Simulation summary

compound & symmetry & theory & result \\
\hline
AlSc$_6$Te$_2$ & P$\bar{6}$2m & r2SCAN & D(E$_F$) with spin-orbit interaction 0.75 per eV per atom \\
InPd$_7$P$_2$Te$_2$ & I4/mmm & r2SCAN & D(E$_F$) with spin-orbit interaction 0.24 per eV per atom \\
GaRuCoTa & F$\bar{4}$3m & r2SCAN & D(E$_F$) with spin-orbit interaction 0.32 per eV per atom \\
AgPoF$_6$ & Fm$\bar{3}$m & r2SCAN & D(E$_F$) with spin-orbit interaction 0.17 per eV per atom \\
In$_3$ZnPt$_2$Ca$_2$ & Cm & r2SCAN & D(E$_F$) with spin-orbit interaction 0.41 per eV per atom \\
WPt9Cu2 & P4/mmm & r2SCAN & D(E$_F$) with spin-orbit interaction 0.91 per eV per atom; atomisation energy per atom including spin-orbit effects 5.31 eV/atom \\
Pt$_3$Cu$_3$Te$_8$ & R$\bar{3}$m & r²SCAN+rVV10 & D(E$_F$) with spin-orbit interaction 0.54 per eV per atom \\
Mg6Ir5Cu & Cmmm & r2SCAN & D(E$_F$) with spin-orbit interaction 0.55 per eV per atom; atomisation energy per atom including spin-orbit effects 4.11 eV/atom \\
SnPd$_2$Y$_5$ & I4/mcm & r2SCAN & D(E$_F$) with spin-orbit interaction 0.89 per eV per atom \\
SnRh$_4$TiMg$_2$ & P4/mmm & r2SCAN & D(E$_F$) with spin-orbit interaction 0.26 per eV per atom \\
AlCr$_5$Ta$_6$ & Immm & r2SCAN & D(E$_F$) with spin-orbit interaction 0.77 per eV per atom; atomisation energy per atom including spin-orbit effects 5.48 eV/atom \\
IrRuTe$_6$ & P$\bar{1}$ & r²SCAN+rVV10 & D(E$_F$) with spin-orbit interaction 0.48 per eV per atom \\
PtPd$_3$Hf$_2$ & P4mm & r2SCAN & D(E$_F$) with spin-orbit interaction 0.57 per eV per atom \\
InSnSe & P-3m1 & r²SCAN+rVV10 & D(E$_F$) with spin-orbit interaction 0.06 per eV per atom \\
Zn$_4$Au$_2$Pd$_3$ & C2/m & r2SCAN & D(E$_F$) with spin-orbit interaction 0.27 per eV per atom \\
BiMg$_8$ & I4/mmm & r2SCAN & D(E$_F$) with spin-orbit interaction 0.39 per eV per atom \\
Zn$_2$IrLa$_2$ & C2/m & r2SCAN & D(E$_F$) with spin-orbit interaction 0.66 per eV per atom; atomisation energy per atom including spin-orbit effects 3.95 eV/atom \\
Ca$_5$Sb$_2$ & C2/c & r²SCAN+rVV10 & D(E$_F$) with spin-orbit interaction 0.43 per eV per atom \\
In$_9$Au$_2$Sr$_3$ & Immm & r2SCAN & D(E$_F$) with spin-orbit interaction 0.32 per eV per atom \\
AuLa$_3$N & Pnma & r²SCAN+rVV10 & D(E$_F$) with spin-orbit interaction 0.56 per eV per atom \\
PtAg$_6$Cl$_{12}$ & R$\bar{3}$ & r²SCAN+rVV10 & D(E$_F$) with spin-orbit interaction 0.45 per eV per atom \\
Pr2ReC2 & Pnma & r2SCAN & D(E$_F$) with spin-orbit interaction 0.38 per eV per atom \\
AuGe$_2$Se$_2$ & C2/m & r²SCAN+rVV10 & D(E$_F$) with spin-orbit interaction 0.23 per eV per atom \\
Os$_2$ThSi$_2$ & I4/mmm & r2SCAN & D(E$_F$) with spin-orbit interaction 0.50 per eV per atom \\